| formula | case | method | remark | result |
|---|---|---|---|---|
| amorphous mixed oxide of indium, gallium and zinc in the atomic proportions 2:1:2 | H atom (neighbours Zn at 1.79 Å (which has 3 O), In at 1.96 Å (4 O), In at 2.42 Å (5 O); nearest O at 2.84 and 2.85 Å) at an O vacancy holding two H (charge +1; as two H on metals; the missing O was bonded to 3 In and 1 Zn; nearest metals In at 2.0 Å, Zn at 2.1 Å, In at 2.3 Å, In at 2.5 Å and Zn at 3.6 Å) | r2SCAN meta-GGA | a learned potential made the glass; the structure isn't a minimum in HSE06; this form is never the stable one in HSE06 | ¹H isotropic hyperfine parameter a 85.4 MHz; principal ¹H hyperfine coupling constant of least magnitude 83.1 MHz; intermediate-magnitude principal value of the ¹H hyperfine tensor 83.5 MHz; principal ¹H hyperfine coupling constant of greatest magnitude 89.4 MHz |
| gas-phase dissociative electron attachment e⁻ + BMe2(NMe3) → BMe2⁻ + NMe3 | - | ωB97M-V//ωB97X-D3(BJ) | not checked against measurements | thermochemical threshold at 0 K 0.94 eV |
| reaction PH2(OH)(g) + e⁻ → PH2⁺(g) + OH(g) + 2e⁻ | - | B2GP-PLYP-D3(BJ)//ωB97X-D3(BJ) | not checked against measurements | thermochemical threshold at 0 K 13.50 eV |
| the reaction WCl5* + AlH2* → WCl4* + AlH2Cl* on W(110) | - | harmonic transition-state theory on r2SCAN+rVV10//rev-vdW-DF2 | the same calculation in rev-vdW-DF2 missed its lab check on barriers; the barrier may be far too high, as the path may not begin at the reactant's lowest pose; only an estimate, as no saddle converged | log10 of the forward rate constant in s⁻¹ at 200 °C, per site at unit coverages 6.4; log10 of the forward rate constant in s⁻¹ at 300 °C, per site at unit coverages 7.5; log10 of the forward rate constant in s⁻¹ at 400 °C, per site at unit coverages 8.3; log10 of the site-normalized backward rate constant in s⁻¹ at unit coverages, 300 °C -1.2 |
| the reaction Co(Cp)* → Co* + (Cp)* on Co/Si-terminated CoSi2(110) | - | optB88-vdW//rev-vdW-DF2 | this method puts whole depositions too far uphill | energy change of the surface reaction, each species adsorbed on its own -0.53 eV |
| methylated amorphous SiO2 with 2.8 Si-CH3/nm² and 1.4 OH/nm² (model of SiOCH) | reaction [C2H3O2]* + Ru(EtCp)(NC4H4) → EtCp* + [C2H3O2]Ru(NC4H4) (Ru(EtCp)(NC4H4) = (ethylcyclopentadienyl)(pyrrolyl)ruthenium) at a full inhibitor layer of acetic acid (bound by AcOH + OH* → C2H3O2* + H2O; 0.7 per nm²), 1.45 nm² cell, gas at 10 Pa | transition-state theory on ωB97M-V//r2SCAN+rVV10 | not checked against measurements; a higher saddle may lie on the way; from a constrained structure, not a true saddle; one patch of a glass that a learned potential made; the constraint may raise the top; the slab may have a lower form; with estimated vibrations | log k (base 10, k in s⁻¹) for the surface reaction from the adsorbed state at 250 °C -26.0 |
| H interstitial at the Σ5 (310)[001] symmetric tilt GB of L12 Al3Sc | 0.95 solute atoms per nm² | LAK + Landauer transport | the same calculation in r2SCAN missed its lab check on pure metals' clean boundaries; may not be converged | solute-induced increase in specific grain boundary resistance 0.070 fΩ m²; area-normalized resistance 1.88 fΩ m²; average probability of electron reflection 52.1 %; G/A (Landauer) 0.2767 ×10¹⁵ S/m² |
| SiO2 on Si(110) | Si dangling bond (backed by three Si, a centre of the Pb family) with added F near the interface, 0.8 Å into the Si from interface 2 | HSE06 hybrid DFT | one site in one model; the site was built around H, so may be tight; a lower structure may be missing; not checked against measurements | E_bind of F (isolated-atom reference, positive = stable against loss of the atom), same charge 0 with and without the atom 5.35 eV; binding energy referenced to a single F atom in vacuum (p-type limit with EF at the Si VBM, positive for exothermic binding) 5.18 eV; binding energy relative to an isolated F atom with the Fermi level at Si midgap (positive = bound) 5.35 eV; Eb vs. free F atom (EF = EC of Si, positive if bound) 5.35 eV |